DFT results

crystal; case; method; remark; result
gaseous SnCl(NMe2)2; name: chlorobis(dimethylamido)tin; r²SCAN-D4//ωB97X-D3(BJ); "not checked against measurements; a ground state's spin is unsure"; ionization energy (adiabatic) 7.21 eV
gaseous RuEt(CO); name: carbonyl(ethyl)ruthenium; CCSD(T)//ωB97X-D3(BJ); "not checked against measurements; a ground state's spin is unsure"; "adiabatic IE with rearrangement upon ionization 6.90 eV; AEA 1.16 eV; VDE (anion) 1.16 eV"
gaseous SbCl3(PH3); name: trichloro(phosphine)antimony; r²SCAN-D4//ωB97X-D3(BJ); "not checked against measurements; DFT may falsely share the charge between the ion's pieces"; IE_ad (cation made up of loosely associated fragments) 8.79 eV
gaseous MoO2Cl(OMe); name: chloro(methoxo)dioxomolybdenum; B2GP-PLYP-D3(BJ)//ωB97X-D3(BJ); not checked against measurements; "ionization energy (adiabatic) 10.78 eV; VEA 0.60 eV; AEA 1.67 eV; VDE (anion) 2.27 eV"